First-principles data

LiCuF4 in P2_1/c by r2SCAN → atomic volume 11.0 A^3/atom
RbTh2(PO4)3 in C2/c by r2SCAN → atomic volume 13.6 A^3/atom
AgNpBr5 in C2/c by r2SCAN+U → atomic volume 36.3 A^3/atom
ScW4O12 in C2/m by r2SCAN+U → atomic volume 12.4 A^3/atom